Calculated properties

According to HSE06, Mg2SSe in I-42d (-1% biaxial strain in the (001) plane) has a theoretical direct band gap of 4.058 eV. At the HSE06 level, Cd2GaAl in C2/m shows a theoretical band-gap energy of 0.00 eV. According to r2SCAN+rVV10, Pb2SnSeTe2 in Imm2 has a theoretical direct band gap of 0.300 eV. According to r2SCAN, ordered Zr1.5Ti0.5Pd in Amm2 has a mean atomic volume of 19.0 Å³/atom. According to PBEsol, In in Cmcm has an electronic DOS in a window of about ±0.2 eV centered on the Fermi energy of 0.467 states/eV per atom. At the HSE06+BSE level, Li2SrGeS4 in I-42m shows a BSE refractive index at 589 nm of 2.362. At the MGGAC level, ScTlGeF6 in P312 (remark: doubtful) shows an electron effective mass m* of 1.98 m0. At the r2SCAN level, La2CoRh2Ni in C2/m shows a distance from cobalt to the closest atom in its first coordination shell of 2.569 Å and a longest Co–neighbour distance in the first coordination sphere of 2.640 Å.